With G0W0@PBEsol, we obtain for Sc3Se2S2 (space group C2/m, No. 12) (start: PBEsol) a PBEsol+G0W0 quasiparticle lifetime of electrons 2 eV above the Fermi level of 2.3 fs, an electron inelastic mean free path at 2 eV (G0W0 on top of PBEsol) of 0.4 nm, a τh at 2 eV (G₀W₀, PBEsol starting point) of 15.4 fs, a hole inelastic mean free path at 2 eV (G0W0 on top of PBEsol) of 4.4 nm and an electron inelastic mean free path at 5 eV (G0W0 on top of PBEsol) of 0.83 nm.
With G0W0@PBEsol, we obtain for the calcium silicide Ca2Si3 (space group Cmcm, No. 63) (start: PBEsol) a PBEsol+G0W0 quasiparticle lifetime of electrons 2 eV above the Fermi level of 5.2 fs, an electron inelastic mean free path at 2 eV (G0W0 on top of PBEsol) of 2.5 nm, a τh at 2 eV (G₀W₀, PBEsol starting point) of 6.4 fs, a hole inelastic mean free path at 2 eV (G0W0 on top of PBEsol) of 1.9 nm and an electron inelastic mean free path at 5 eV (G0W0 on top of PBEsol) of 0.52 nm.